DFT results

Compound	Space group	Theory	Excess enthalpy over a mechanical mixture of I-42m Hf3TiO8 and I-42m Zr3TiO8 [meV per atom]
ordered Hf0.25Zr0.5Ti0.25O2	I-4, tetragonal	DFT-LDA	0.682